DFT results

- Sn₂TiSe₆ in C2/m: r2SCAN+rVV10 density of states within about 0.2 eV of the Fermi level 0.113 states/eV per atom
- CrNb₃C₄ in Pm3̄m: LDA (VWN) density of states within about 0.2 eV of the Fermi level 0.421 states/eV per atom, spin polarisation near the Fermi level 12.12 %, largest spin moment on one atom 1.854 μB
- WPt2Al in P4/mmm: PBEsol+SOC density of states within about 0.2 eV of the Fermi level 0.671 states/eV per atom, mean Fermi velocity 4.047 10⁵ m/s
- GeSi₇ in R3: GFN1-xTB (tight binding) density of states within about 0.2 eV of the Fermi level 0.146 states/eV per atom
- YLa₂Mg in P4mm, biaxially strained by -0.8% in the (001) plane: DFT (PBEsol) density of states within about 0.2 eV of the Fermi level 1.254 states/eV per atom, mean Fermi velocity 2.838 10⁵ m/s, energy relative to the unstrained cell 0.285 meV/atom, mean in-plane stress, positive in tension -0.220 GPa
- Mo₃W₅ in P4/mmm: hybrid DFT (HSE06) density of states within about 0.2 eV of the Fermi level 0.382 states/eV per atom
- TaLuC₂ in R3̄m: r2SCAN+SOC density of states within about 0.2 eV of the Fermi level 0.136 states/eV per atom
- YScCdAg in F-43m: hybrid DFT (HSE06) density of states within about 0.2 eV of the Fermi level 0.610 states/eV per atom, mean Fermi velocity 5.532 10⁵ m/s
- RuWHfC in P6̄m2: DFT (r2SCAN) density of states within about 0.2 eV of the Fermi level 0.447 states/eV per atom
- In₂AuTi in P4/mmm, -3.6% [001] uniaxial strain, lateral dimensions fixed: HSE12s+SOC density of states within about 0.2 eV of the Fermi level 0.449 states/eV per atom, mean Fermi velocity 5.167 10⁵ m/s, energy relative to the unstrained cell 13.15 meV/atom, uniaxial stress, positive in tension -6.640 GPa
- PtIr in Pmma, lattice fixed to that of CoPt: DFT (PBEsol) density of states within about 0.2 eV of the Fermi level 1.330 states/eV per atom
- W₃Ti₂ in R3̄m, biaxially strained by +3% in the (0001) plane, cell otherwise fixed: r2SCAN+rVV10 density of states within about 0.2 eV of the Fermi level 1.154 states/eV per atom
- Zn₂Sn₂SeTe₃ in R3m: rVV10 density of states within about 0.2 eV of the Fermi level 0.090 states/eV per atom
- CuNi₅ in P4/mmm: DFT (r2SCAN) density of states within about 0.2 eV of the Fermi level 1.136 states/eV per atom, spin polarisation near the Fermi level -72.57 %, largest spin moment on one atom 0.783 μB
- SnScTe in P4/nmm, at 1 GPa: DFT (PBEsol) density of states within about 0.2 eV of the Fermi level 0.495 states/eV per atom
- Al₂PtMo in P4/mmm: hybrid DFT (HSE06) density of states within about 0.2 eV of the Fermi level 0.433 states/eV per atom, mean Fermi velocity 3.242 10⁵ m/s, Poisson's ratio (Hill average) 0.316, longitudinal speed of sound in a polycrystal 5.592 km/s, transverse speed of sound in a polycrystal 2.900 km/s, elastic Debye temperature 395.5 K